- MnTb₂SbO₇ (Imma): r2SCAN+U+rVV10 (remark: 4f moments left out) net spin moment 0.0 μB per atom
- RbSrCaCl5 (P21/c): r2SCAN+rVV10 net spin moment 0.0 μB per atom
- ScAc₃Te₆ (R-3c): r2SCAN+D4 net spin moment 0.0 μB per atom
- Be₃CsSeI₅ (P2₁): r2SCAN+rVV10 net spin moment 0.0 μB per atom
- cubic perovskite CsCaF3 (Pm-3m): PBE net spin moment 0.0 μB per atom
- orthorhombic lithium vanadyl phosphate: r2SCAN+U net spin moment 0.0 μB per atom
- Zn₉Hf₂La (R-3m): r2SCAN net spin moment 0.2 μB per atom
- ScPt2Al (Fm-3m): PBE net spin moment 0.0 μB per atom
- L21 AlTaRu₂: PBE net spin moment 0.0 μB per atom
- tetragonal molybdenum nickel boride: r2SCAN net spin moment 0.0 μB per atom
- vanadium(III) fluoride (VF₃) (Cmcm): r2SCAN+U net spin moment 0.5 μB per atom
- PbFeBr4 (C2/m): r2SCAN+rVV10 net spin moment 0.0 μB per atom